Within r2SCAN+rVV10, SnTaTe2 in P6_3/mmc is found to have a colour CIELAB (L*) of 70, a colour CIELAB (a*) of 4, a colour CIELAB (b*) of 1 and a colour CIELAB (C*) of 4. Within r2SCAN, Ba5AgAu2 in I4/mcm is found to have a volume of 40 Å³ per atom. Co5Zn4 in I4/mmm was studied in r2SCAN, where its reflectance (450 nm) equals 49 %, its reflectance (550 nm) equals 57 %, its reflectance (633 nm) equals 60 % and its reflectance (650 nm) equals 61 %. Within r2SCAN, Ba7Na3Pd2 in Cmmm is found to have a permittivity at 633 nm (ε1) of -5.7 and a permittivity at 633 nm (ε2) of 5.2. KAcPo2 in R-3m was studied in r2SCAN+rVV10 shifted to the HSE06 gap, where its refractive index at 589 nm (across c) equals 2.97 and its refractive index at 589 nm (along c) equals 2.69. LiO6Ti3 in Cm was studied in r2SCAN+U, where its electron mass (along b) equals 1.6 m_e, its electron mass (at 31° from the normal to the ab plane) equals 13 m_e and its electron mass (at 12° from [10−1]) equals 38 m_e. Within r2SCAN, LaNiGe2 in Cmmm is found to have a resistivity times mean free path along worst axis of 49.3 ×10⁻¹⁶ Ω m². Within r2SCAN, As2BaFeMn in I-4m2 is found to have a mean spins with what they induce (Mn) of 3.98 μB and a mean spins with what they induce (Fe) of 3.31 μB.